Simulation summary

We ran GGA-PBEsol on a perfect crystal of fcc Cu (minimal cell that admits no slip, under tension along the (410) plane normal at 0 K, no transverse strain or shear, positive stress means tension) and found that its normal stress (at 33.75% strain) is 26.0 GPa, its normal stress (at 34.5% strain) is 26.0 GPa, its normal stress (at 36% strain) is 25.9 GPa, its normal stress (at 39% strain) is 25.6 GPa and its normal stress (at 42% strain) is 25.2 GPa.